Simulation summary

- W3Ni4Pd5 (Pmmm): r2SCAN meta-GGA crystal density 13.48 g/cc, atomisation energy per atom 5.27 eV/atom, density of states at the Fermi energy 0.659 per eV per atom
- Sc2AlSbS6 (R-3): r2SCAN+rVV10 enthalpy of formation -1.42 eV/atom
- SrCu2GeS4 (I-42m): HSE06+D3 enthalpy of formation -0.94 eV/atom
- Sr5Nb2O10 (P21): HSE06 hybrid DFT computed band gap Eg 4.36 eV